| formula | symmetry | case | method | remark | result |
|---|---|---|---|---|---|
| Zn$_3$Au$_9$La | P$\bar{1}$, no. 2 | neutral Au self-interstitial, 26-atom supercell, elemental reference states | HSE06 hybrid DFT | doubtful: it includes the strain energy of another functional's geometry | defect formation energy 1.74 eV |
| Sc$_3$P$_2$ | Pnma, no. 62 | (010) face, 5.6 Å thin film | SevenNet-0 (machine-learned potential) | - | surface energy 1.33 J/m2 |